First-principles data

At the rSCAN level, BeCd<sub>4</sub>Se<sub>2</sub>Te<sub>3</sub> (space group Cm, No. 8) (remark: doubtful: it includes the strain energy of another functional's geometry) shows an enthalpy of formation of -0.60 eV atom⁻¹.
At the SevenNet-l3i5 (machine-learned potential) level, Au<sub>3</sub>InO<sub>2</sub> (space group R-3m, No. 166) shows an enthalpy of formation of -0.24 eV atom⁻¹.
According to r2SCAN+D4, BiSbTe<sub>3</sub> (space group C2/m, No. 12) (remark: doubtful: it includes the strain energy of another functional's geometry) has an enthalpy of formation of -0.19 eV atom⁻¹.
At the LDA level, Cs<sub>2</sub>NbO<sub>6</sub>Sb (space group Fm-3m, No. 225) shows an enthalpy of formation of -2.20 eV atom⁻¹.
According to PBE, As<sub>2</sub>HfZr (space group P-6m2, No. 187) has an enthalpy of formation of -1.08 eV atom⁻¹.
According to MACE-MPA-0 (machine-learned potential), titanium monosilicide (TiSi) (space group Cmmm, No. 65) has an enthalpy of formation of -0.54 eV atom⁻¹. In the lab, TiSi (orthorhombic, Pnma) shows a formation enthalpy of -39.2 kcal/mol.
At the PBEsol level, Ge<sub>2</sub>N<sub>2</sub>O (space group Cmc2<sub>1</sub>, No. 36) shows an enthalpy of formation of -0.62 eV atom⁻¹.
At the PBE level, Mg<sub>8</sub>S<sub>6</sub>SeTe (space group Cm, No. 8) (remark: doubtful: it includes the strain energy of another functional's geometry) shows an enthalpy of formation of -1.32 eV atom⁻¹.